First-principles data

We ran r²SCAN on an O atom (bonded to 2 Ga; 3.86 Å from the defect) at an O vacancy holding one H (charge -1; as H on metal; the missing O was bonded to 1 In, 1 Ga and 1 Zn; nearest metals Zn at 1.5 Å, Ga at 2.0 Å, In at 2.8 Å, In at 3.2 Å and Ga at 3.3 Å) in a-InGaZnO<sub>4</sub> cooled at a rate of 270 × 10¹² K/s (remark: such values missed their lab check; a learned potential made the glass; it may ionize in a larger cell; metals trap two of the electrons, and in HSE06 such forms are almost never as stable as charge +1) and found that its quadrupole coupling C_Q of ¹⁷O is -6.00 MHz and its field-gradient asymmetry η is 0.43.